Crystal, Symmetry, Case, Functional, Remark, Result
Sr2NF, Fd-3m, "interstitial H, in the growth that favours it most", r2SCAN with HSE06 band edges, -, formation energy with Fermi level at valence band top (charge +1) -1.14 eV; formation energy with Fermi level at valence band top (charge -1) 1.75 eV
barium zirconium oxide Ba4ZrO6, No. 167, -, r2SCAN, -, nearest neighbours (Zr–O) 2.14 Å; nearest neighbours (Ba–O) 2.64 Å
α-quartz SiO2, P3221, interstitial Au, r2SCAN with HSE06 band edges, further charges may be stable, transition level above valence band (+2/+1) 0.79 eV; transition level below conduction band (+2/+1) 6.98 eV; transition level above valence band (+1/-1) 4.93 eV; transition level below conduction band (+1/-1) 2.85 eV
NiRh2S4, Fd-3m, "neutral S vacancy, S-rich", r2SCAN, -, formation energy 2.37 eV
AgAlGe2O6(110), No. 15, "O-terminated, with Ag beneath, from the bulk band edges", HSE06, -, electron affinity 5.75 eV
strontium silver arsenide SrAgAs, No. 194, "(0001) slab, terminated by a half-occupied layer of Sr, with AgAs beneath, from the bulk band edges", r2SCAN, "The ionisation energy lies outside the usual range, so it may be wrong", ionization potential 1.28 eV
GaN (gallium nitride), -, Ba_Ga defect, HSE06, further charges may be stable, emission width at 300 K (electron capture at charge 0) 0.50 eV
C10H10Cl4MnN2(20-1), No. 15, "H-terminated, with CH beneath, from the bulk band edges", HSE06, -, electron affinity 4.06 eV
monoclinic barium magnesium disilicate(001), -, "Ba-terminated, with O beneath, from the bulk band edges", r2SCAN, -, electron affinity 1.16 eV
AsLaOZn(10-14), No. 166, "ZnO-terminated, with LaAs beneath", r2SCAN, -, surface energy 0.54 J/m²
PSbSnZn(001), No. 9, "terminated by a half-occupied layer of SbP, with ZnSn beneath, from the bulk band edges", r2SCAN+rVV10, -, electron affinity 4.26 eV
cadmium manganese chloride Cd3MnCl8, No. 166, -, r2SCAN+U+rVV10, -, exfoliation energy 12.2 meV/Å²; exfoliation energy 51 meV/atom; layer ionisation energy 7.58 eV; layer electron affinity 3.57 eV; layer thickness between outermost nuclei 2.91 Å
Ti3InN, Pm-3m, dilute Si solute, r2SCAN, it replaces In, heat of solution at saturation 1.14 eV; change of volume -7.8 Å³ per solute atom
Ni2GeSi, P21/m, "Ge and Si on each other's sites, charge: 0", r2SCAN, -, energy to exchange two nearby atoms 0.09 eV
Cd4BeS5, I-4, In on Cd's site, DD-RSH-CAM, further charges may be stable, transition level above valence band (+1/0) 3.11 eV; transition level below conduction band (+1/0) 0.03 eV
CeNiAl4 intermetallic, No. 63, "(001) slab, terminated by a half-occupied layer of Al, with Al and CeNiAl beneath", r2SCAN, -, work function 4.01 eV
3C-silicon carbide, -, "migration of the Zn interstitial, +2 charge state", RPA+ on r2SCAN's orbitals, this method missed its lab check, migration barrier (in all three dimensions) 1.91 eV
potassium lithium telluride KLiTe, No. 129, "Li vacancy hopping, ion charge: 1, path: the easiest", HSE06 on a learned potential's paths, -, migration barrier 0.62 eV
Ba5O21Si8(100), No. 15, "O-terminated, with Ba beneath", r2SCAN, -, outer atoms move out from slab middle (O) -0.08 Å
bixbyite dysprosium oxide, -, O_i defect, HSE06, further charges may be stable; 4f levels left out, transition level above valence band (+1/0) 0.62 eV; transition level below conduction band (+1/0) 4.87 eV; transition level above valence band (0/-2) 1.94 eV; transition level below conduction band (0/-2) 3.55 eV
zinc blende Si0.5Ge0.5, No. 216, "B_Si–B_Ge, ordered alloy", HSE06, -, net spin moment (charge -2) 0 μB
AlCTa2 MAX phase, -, "neutral V_C defect, C-rich limit", r2SCAN, -, formation energy 2.09 eV
La2NiPt0.75Ti0.25O6, P21/c, random alloy, HSE06, -, theoretical band gap 3.61 eV
Ca3(BO3)2, R-3c, -, r2SCAN with HSE06 band edges, only lower bounds, p type limit above valence band 0.60 eV; n type limit below conduction band 1.26 eV